First-principles data

[HSE06 band edges on the r²SCAN+rVV10 line-up] P4mm PbTiO3(001) slab between two NbO2-terminated SrNbO3(001) electrodes held at the same potential, 17 cation planes thick, ending in PbO, cubic perovskite SrNbO3 strained to fit the film, started as one domain, polarity named as it started (remark: this method missed its lab check; the film split into two opposed domains, so its polarization and field are only means; the relaxation didn't fully converge; sensitive to the k-mesh; sensitive to spin; carriers spilled into the film in r2SCAN+rVV10, so barriers and fields reflect a pinned band edge, not the interface; rough, as the potential in the film isn't linear): electron injection barrier at the electrode from which the polarization points away = -0.03 eV, E_C − E_F at the interface that the polarisation points towards = -0.21 eV, hole barrier Φ_h at the interface with negative bound polarization charge = 2.80 eV, hole Schottky barrier height with polarization pointing toward the interface = 2.98 eV
[r²SCAN] amorphous ternary oxide containing gallium and zinc in a mole ratio of 5 to 1, O atom (neighbours Ga at 1.82 Å (which has 3 O), Ga at 1.91 Å (5 O), Zn at 1.97 Å (5 O); 2.67 Å from the defect) at an O vacancy with one H 2.5 Å away (charge 0; as H on metal; the missing O was bonded to 2 Ga and 1 Zn; the metals nearest to the vacant site are Ga at 1.7 Å, Ga at 1.8 Å, Zn at 2.4 Å, Ga at 2.9 Å and Ga at 3.1 Å) (remark: a learned potential made the glass; this form is never the stable one in HSE06): atomic s spin population ρ_s in the PAW sphere = 0.003 electrons, atomic p spin population (PAW sphere) = 0.062 electrons
[r²SCAN+rVV10] α-cristobalite SiO2(101) slab bearing 4.9 single silanols (≡Si-OH) per square nanometer of surface, gain peak (mostly the antisymmetric C-H stretch of CH2 bonded to C and O) in the infrared difference spectrum (after less before, reacting groups only, field normal to the surface, 20 cm-1 line width) of the step O-HfCl3* + glycol → O-HfCl2(OCH2CH2OH)* + HCl (earlier: HfCl4 binds at O-H and loses Cl as HCl), 1.6 nm² cell (remark: not checked against measurements; the product may have lower forms): IR band strength gained per cell, quoted for a single line with the same peak height = 7.5 km/mol
[LAK on r²SCAN geometries] amorphous 1:4:1 indium-gallium-zinc oxide, H atom (neighbours Zn at 1.64 Å (which has 4 O), Zn at 1.78 Å (4 O); nearest O at 2.44 and 2.48 Å) at an O vacancy holding one H (charge -1; as H on metal; the missing O was bonded to 3 Ga and 1 Zn; nearest metals Ga at 1.5 Å, Ga at 1.8 Å, Zn at 2.2 Å, Ga at 2.4 Å and Zn at 3.4 Å) (remark: such values missed their lab check, which had only other elements; a learned potential made the glass; it may ionize in a larger cell; metals trap two of the electrons, and in HSE06 such forms are almost never as stable as charge +1): C_Q(²H) = 0.048 MHz, electric field gradient asymmetry parameter = 0.69
[r²SCAN] ZrHfO4 [Pc], carbon–titanium complex (C_{O}–Ti_{Hf}), polar orthorhombic phase, Hf and Zr in alternate (001) planes, charge +2, at a 3-fold site of O, C1 symmetry, atom: the defect's C, with 2 O, 1 Ti and 1 Hf as neighbours: highest single-atom vibrational wavenumber with all other atoms frozen = 850 cm^-1, second-highest vibrational wavenumber from the single-atom partial Hessian (all other atoms frozen) = 603 cm^-1, Einstein wavenumber along the softest principal axis (all other atoms fixed) = 598 cm^-1
[r²SCAN+rVV10//rev-vdW-DF2] reaction Ru(C2H5)Cp(CO)2* → RuCp(CO)2* + C2H5* on Ru(10-15) precovered with 1.8 (Cp) per nm², 1.69 nm² cell (remark: the same calculation in rev-vdW-DF2 missed its lab check on clean surfaces' barriers; the barrier may be far too high, as the path may not begin at the reactant's lowest pose): activation energy (E_a) relative to the adsorbed reactant state = 1.05 eV, TS energy vs. gas-phase reactant = -2.50 eV
[r²SCAN on HSE06 geometries] β-Si3N4, rhodium interstitial defect (Rh_{i}), charge -2, spin 1/2, about C3h symmetry, nucleus: Si with 4 N at 1.77 to 1.85 Å and 1 Rh at 2.47 Å, 2.47 Å from the atom with the most spin, mean of 3 alike (remark: this charge is never the stable one): spin-up minus spin-down electron count in the atom's Voronoi cell = 0.063 electrons
[HSE06 ΔSCF on r²SCAN geometries] amorphous Ga-Zn oxide (Ga:Zn = 1:5), Ga atom (neighbours O at 1.84, 1.84 and 1.86 Å; H at 1.58 Å; nearest metal Zn at 2.84 Å; 1.58 Å from the defect) at an O vacancy holding two H (charge 0; as two H on metals; the missing O was bonded to 1 Ga and 3 Zn; nearest metals Zn at 1.6 Å, Ga at 2.0 Å, Zn at 2.2 Å, Zn at 2.3 Å and Ga at 3.3 Å) (remark: not checked against measurements; a learned potential made the glass): Ga 2p chemical shift in binding energy, referenced to the average of all Ga sites in the defect-free film = 0.16 eV
[rev-vdW-DF2] a 2-atom Fe cluster on a free monolayer of MoS2, with one top S in 16 missing, lowest form found, unreacted with the surface (remark: the same calculation in r2SCAN+rVV10 missed its lab check; its magnetic state differs between methods): E/atom above the bulk metal = 1.58 eV, cohesive energy per atom of the adsorbed cluster, including its bonding to the surface, vs. free atoms (positive = bound) = 3.45 eV
[r²SCAN+rVV10] HCl-covered Cu2O(111) (14.5 HCl/nm², initially bare), 1.24 nm² cell (remark: a rebuilt layer, which a real surface needn't reach): change in the vacuum level from the unmodified surface, with potentials aligned deep in the slab = 0.49 eV
[HSE06 on r²SCAN geometries] a-Ga2O3, O atom (bonded to 3 Ga; 2.96 Å from the defect) at an O vacancy (charge 0; the missing O was bonded to 4 Ga; nearest metals Ga at 1.2 Å, Ga at 1.7 Å, Ga at 2.2 Å, Ga at 2.5 Å and Ga at 3.5 Å) (remark: such values missed their lab check; a learned potential made the glass): ¹⁷O C_Q = 4.66 MHz
[PBEsol ΔSCF on HSE06 geometries] bilayer of a-HfO2 on top of a-In3GaZn2O8, In atom (bonded to 5 O at 2.11 to 2.25 Å; 2.4 Å from the defect's centre; 0.1 Å into the amorphous In3GaZn2O8 from the interface) at an O vacancy (charge +2; 0.7 Å into the amorphous In3GaZn2O8 from the interface) in a stack (remark: atoms' shifts narrowly missed their lab check; one small model of the interface): core-hole relaxation contribution to the In 3d chemical shift vs. the defect-free a-In3GaZn2O8 interior average = -0.08 eV